Calculated properties

| compound | symmetry | method | result |
|---|---|---|---|
| Ba2ZrNbO6 | Fm-3m | DFT (r2SCAN) | volume 14.3 Å³ per atom |
| C12H12N2O3S | P-1, triclinic | hybrid DFT (HSE06) | theoretical band gap 2.45 eV |
| Ba2InSnTe5 | Cmc2_1, orthorhombic | r2SCAN+rVV10 | states at Fermi level with spin-orbit coupling 0.33 per eV per atom |
| Na2Au2Si | C2/c, monoclinic | DFT (r2SCAN) | colour CIELAB (L*) 77; colour CIELAB (a*) 1; colour CIELAB (b*) -2; colour CIELAB (C*) 2 |